DFT results

CSiSn6 (P3m1), -0.75% biaxial strain in the (0001) plane by PBEsol => computed electronic band gap 0.00 eV